Computed values

When a Ga vacancy near the interface of SiO<sub>2</sub> on the polar faces of Al<sub>0.25</sub>Ga<sub>0.75</sub>N (Al<sub>0.25</sub>Ga<sub>0.75</sub>N (000-1) N-face against SiO<sub>2</sub>, interface 2, 3.9 Å into Al<sub>0.25</sub>Ga<sub>0.75</sub>N, site bonded to 4 N) is calculated with HSE06 hybrid DFT (remark: one site in one model; this method missed its lab check), the a<sub>iso</sub> (14N, atom with the most spin, q = -1) is 18.5 MHz.
We ran HSE06 hybrid DFT on an O vacancy with added N near the interface of amorphous Al2O3 on amorphous InGaZn4O7 (2.2 Å into the amorphous InGaZn4O7 from interface 1) (remark: one site in one model; the defect moves or rebonds away from this site; this method missed its lab check) and found that its a<sub>iso</sub> (14N, atom with the most spin, q = +4) is 47.8 MHz.
When an O vacancy with 2 N in place of 2 O beside it near the interface of amorphous Al2O3 on amorphous InGaZnO4 (0.2 Å into the amorphous InGaZnO4 from interface 1) is calculated with HSE06 hybrid DFT (remark: one site in one model; involves a charge at which two N have bonded as N2 or its anion; the defect moves or rebonds away from this site; this method missed its lab check), the a<sub>iso</sub> (14N, atom with the most spin, q = +3) is 32.5 MHz.
We ran HSE06 hybrid DFT on an interface-adjacent O interstitial in the Al<sub>2</sub>SiO<sub>5</sub>/GaN(0001) heterostructure (0.0 Å into the amorphous Al2SiO5 from interface 2, the N face, (000-1), of GaN against Al2SiO5, bonded to 1 Al + 3 Ga at charge +2, bonded to 1 Ga + 2 Si at charge -2) (remark: one site in one model; its depth differs with its charge; this method missed its lab check) and found that its a<sub>iso</sub> (14N, atom with the most spin, q = +1) is 39.4 MHz.